amorphous GaZnO_x (Ga/Zn = 5/1), Ga atom (with a share of the trapped electrons; neighbours O at 1.84, 1.97 and 1.98 Å; nearest metal Ga at 2.41 Å; 3.88 Å from the defect) at interstitial H (charge -1; as a hydroxyl; nearest metals Ga at 2.4 Å, Ga at 2.6 Å, Ga at 2.7 Å, Zn at 3.0 Å and Ga at 3.2 Å) | r²SCAN (remark: such values missed their lab check; a learned potential made the glass; metals trap two of the electrons) | quadrupole coupling C_Q of ⁷¹Ga: -32.2 MHz | field-gradient asymmetry η: 0.53